DFT results

According to DFT (r2SCAN), Ir-193 Mossbauer data on Sc2IrPd (space group P4/mmm, No. 123) has an iridium isomer shift referenced to metallic iridium of 1.64 mm/s.